First-principles data

Compound, Symmetry, Case, Functional, Remark, E_surf [J m⁻²], lab value
wurtzite cadmium sulfide(112̄0) surface, -, d_slab = 12.4 Å, PET-OMat-S (machine-learned potential), -, 0.32, -
zinc-blende gallium phosphide(110) surface, "F4̄3m, cubic", d_slab = 9.6 Å, MS2, doubtful: it includes the strain energy of another functional's geometry, 0.89, "surface energy = 1.9 J/m² (zinc-blende, (110) face)"